Calculated properties

We ran WC on HgCd3Te4 (space group Amm2, orthorhombic) (remark: doubtful: it includes the strain energy of another functional's geometry) and found that its energy of mixing from CdTe and HgTe in the P42/mnm structure is 3.580 meV/atom.